Calculated properties

[LDA] rutile cell of 8 TiO2 formula units in which germanium replaces 5 of the titanium atoms, one quasi-random cell, stress-free, space group Immm, the ideal rutile cell's axes a ≤ b (remark: the same calculation in r2SCAN+rVV10 missed its lab check; undoped rutile TiO2 comes out much too soft): soft-mode frequency along a = 73 cm-1, soft-mode frequency along b = 73 cm-1, soft-mode frequency along c = 393 cm-1, soft-mode share of the ionic permittivity along a = 0.18, soft-mode share of the ionic permittivity along b = 0.18, soft-mode share of the ionic permittivity along c = 0.89